Q: What does DD-RSH-CAM give for a Gd substitutional on Ge in α-GeTe?
A: The distance between Gd and its nearest neighbor Te in the +1 charge state is 3.06 Å and the gadolinium displacement from the lattice site in the +1 charge state is 0.31 Å.